Calculations on Pt3Cd7 in Imm2 with r2SCAN yield a cell volume per atom of 22.0 Å^3/atom.
With r2SCAN, we obtain for interstitial H in TiTaC2 in I41/amd an interstitial hydrogen binding energy of -1.57 eV, a lattice volume expansion due to a single hydrogen interstitial of 3.0 Å^3 and a change in the cell's net magnetic moment due to a single hydrogen interstitial of 0.00 μB.
With r2SCAN, we obtain for the TcTi (211) surface in #221 a work function φ of 3.97 eV.
Calculations on Re₃ZnN₆ in #193 with PBEsol yield a ΔHf of -0.06 eV/atom.
With r2SCAN, we obtain for Sn₅Ru₈Ta₃ in #12 a ΔHf of -0.27 eV/atom.
Calculations on interstitial Cu in Mg2Sc7InTiTe14Se2 in R3m with r2SCAN (remark: in a cell of 27 atoms, may include the filling of a band) yield an interstitial copper binding energy of -0.03 eV.
Calculations on HgCaSe₂ in #58 with r2SCAN yield a calculated band gap of 2.25 eV.
With HSE06, we obtain for BaSi4O9 in Ama2 a cell volume per atom of 15.1 Å^3/atom.
With r2SCAN, we obtain for CsLaF4 in Pnma an area-averaged γ of the equilibrium crystal shape (ECS) of 0.37 J/m², a percentage of total facet area from the dominant form in the equilibrium morphology of 39 %, a Wulff shape flatness of 1.2, an elongation of the equilibrium morphology of 1.07, an ECS sphericity of 0.92 and a formation energy E_f of 5 nm NPs of -3.932 eV/atom.
With HSE06, we obtain for AlAgSiO₄ in #173 a ΔHf of -2.40 eV/atom.
Calculations on In₄Sr₃Se₅ in #164 with r2SCAN+rVV10 yield a bulk modulus B of 39 GPa.
Calculations on Al₂GeTe₂ in #164 with HSE06 yield a calculated smallest direct gap of 1.32 eV and a calculated SOC-corrected band gap of 1.25 eV.